Simulation summary

Q: What does PBEsol give for CsCuF$_{6}$ in R$\bar{3}$ (+1.5% biaxial strain in the (10-10) plane)?
A: The cell volume per atom is 16.4 Å³/atom.

Task: estimate the N12 result for V$_{5}$Pb in Cmmm.
Answer: cell volume per atom 14.6 Å³/atom

Q: What does r2SCAN give for BaPdSn$_{2}$ in Pnma?
A: The cell volume per atom is 27.1 Å³/atom.

Q: What does rVV10 give for Sn$_{2}$HfSSe$_{5}$ in P3m1?
A: The cell volume per atom is 26.2 Å³/atom.